Calculated properties

Task: estimate the r2SCAN+U result for Ni3Co3Te2O16 in #8.
Answer: electrons per atom (filled shells, Ni 3d) 8.0, band centre from the Fermi level (filled shells, Ni 3d) -3.91 eV, electrons per atom (filled shells, Co 3d) 7.1, band centre from the Fermi level (filled shells, Co 3d) -2.55 eV, electrons per atom (filled shells, Te 5s) 0.7 and band centre from the Fermi level (filled shells, Te 5s) -10.52 eV

Q: What does DFT-r2SCAN give for Cs3Ag2HP4O14 in #2?
A: The electrons per atom (filled shells, P 3p) is 1.1, the band centre from the valence band top (filled shells, P 3p) is -5.60 eV, the electrons per atom (filled shells, O 2p) is 5.0 and the band centre from the valence band top (filled shells, O 2p) is -3.30 eV.

Task: estimate the r2SCAN+U result for SrGe2VO7 in #5.
Answer: electrons per atom (filled shells, O 2p) 5.0 and band centre from the valence band top (filled shells, O 2p) -3.19 eV

Q: What does r2SCAN+rVV10 give for chalcopyrite InAlAs2?
A: The electrons per atom (filled shells, As 4p) is 3.8 and the band centre from the valence band top (filled shells, As 4p) is -2.54 eV.

Task: estimate the DFT-r2SCAN result for La3YAg4 in #123.
Answer: electrons per atom (filled shells, La 5d) 2.3, band centre from the Fermi level (filled shells, La 5d) -1.70 eV, electrons per atom (filled shells, La 4f) 0.1, band centre from the Fermi level (filled shells, La 4f) -1.46 eV, electrons per atom (filled shells, Y 4d) 2.1 and band centre from the Fermi level (filled shells, Y 4d) -1.90 eV

Q: What does DFT-r2SCAN give for Sr3Pt2Sn3 in #12?
A: The electrons per atom (filled shells, Pt 5d) is 9.2, the band centre from the Fermi level (filled shells, Pt 5d) is -3.37 eV, the electrons per atom (filled shells, Sn 5s) is 1.7, the band centre from the Fermi level (filled shells, Sn 5s) is -7.24 eV, the electrons per atom (filled shells, Sn 5p) is 3.3 and the band centre from the Fermi level (filled shells, Sn 5p) is -2.19 eV.

Task: estimate the r2SCAN+U result for Ba2MnPuO6 in #225.
Answer: electrons per atom (filled shells, Ba 5p) 5.9, band centre from the valence band top (filled shells, Ba 5p) -11.50 eV, electrons per atom (filled shells, Mn 3d) 4.8, band centre from the valence band top (filled shells, Mn 3d) -4.40 eV, electrons per atom (filled shells, Pu 6d) 1.7 and band centre from the valence band top (filled shells, Pu 6d) -3.72 eV

Task: estimate the DFT-r2SCAN result for NiPt2Zn8 in Immm.
Answer: electrons per atom (filled shells, Ni 3d) 9.1, band centre from the Fermi level (filled shells, Ni 3d) -1.83 eV, electrons per atom (filled shells, Pt 5d) 9.4, band centre from the Fermi level (filled shells, Pt 5d) -3.66 eV, electrons per atom (filled shells, Zn 3d) 10 and band centre from the Fermi level (filled shells, Zn 3d) -7.64 eV

Task: estimate the DFT-r2SCAN result for MnFeSi in #156.
Answer: electrons per atom (filled shells, Mn 3d) 5.9, band centre from the Fermi level (filled shells, Mn 3d) -2.56 eV, electrons per atom (filled shells, Fe 3d) 7.1, band centre from the Fermi level (filled shells, Fe 3d) -2.01 eV, electrons per atom (filled shells, Si 3p) 3.0 and band centre from the Fermi level (filled shells, Si 3p) -4.94 eV

Q: What does DFT-r2SCAN give for La6AgIn in #139?
A: The electrons per atom (filled shells, La 5d) is 2.3, the band centre from the Fermi level (filled shells, La 5d) is -1.04 eV, the electrons per atom (filled shells, La 4f) is 0.1, the band centre from the Fermi level (filled shells, La 4f) is -0.73 eV, the electrons per atom (filled shells, Ag 4d) is 9.8 and the band centre from the Fermi level (filled shells, Ag 4d) is -4.76 eV.

Task: estimate the DFT-r2SCAN result for Ir2CoGa in #123.
Answer: electrons per atom (filled shells, Ir 5d) 8.1, band centre from the Fermi level (filled shells, Ir 5d) -3.30 eV, electrons per atom (filled shells, Co 3d) 7.5, band centre from the Fermi level (filled shells, Co 3d) -2.94 eV, electrons per atom (filled shells, Ga 4s) 1.0 and band centre from the Fermi level (filled shells, Ga 4s) -8.35 eV

Q: What does r2SCAN+rVV10 give for L11 AgSbTe2?
A: The electrons per atom (filled shells, Ag 4d) is 9.9, the band centre from the Fermi level (filled shells, Ag 4d) is -4.47 eV, the electrons per atom (filled shells, Sb 5s) is 1.9, the band centre from the Fermi level (filled shells, Sb 5s) is -9.10 eV, the electrons per atom (filled shells, Sb 5p) is 2.7 and the electrons per atom (filled shells, Te 5s) is 1.9.

Task: estimate the DFT-r2SCAN result for Mg3Ag2In in #123.
Answer: electrons per atom (filled shells, Ag 4d) 9.9, band centre from the Fermi level (filled shells, Ag 4d) -5.51 eV, electrons per atom (filled shells, In 5s) 1.5, band centre from the Fermi level (filled shells, In 5s) -5.45 eV, electrons per atom (filled shells, In 5p) 2.9 and band centre from the Fermi level (filled shells, In 5p) -2.97 eV

Q: What does DFT-r2SCAN give for YSc2Al in #123?
A: The electrons per atom (filled shells, Y 4d) is 2.4, the band centre from the Fermi level (filled shells, Y 4d) is -1.40 eV, the electrons per atom (filled shells, Sc 3d) is 1.8, the band centre from the Fermi level (filled shells, Sc 3d) is -1.09 eV, the electrons per atom (filled shells, Al 3p) is 2.7 and the band centre from the Fermi level (filled shells, Al 3p) is -1.78 eV.

Q: What does r2SCAN+rVV10 give for C14H8Cl2O2 in #13?
A: The electrons per atom (filled shells, Cl 3p) is 5.1 and the band centre from the valence band top (filled shells, Cl 3p) is -3.30 eV.

Task: estimate the DFT-r2SCAN result for Y3Co8Ni in #166.
Answer: electrons per atom (filled shells, Y 4d) 2.3, band centre from the Fermi level (filled shells, Y 4d) -2.49 eV, electrons per atom (filled shells, Co 3d) 7.8, band centre from the Fermi level (filled shells, Co 3d) -2.53 eV, electrons per atom (filled shells, Ni 3d) 8.8 and band centre from the Fermi level (filled shells, Ni 3d) -2.09 eV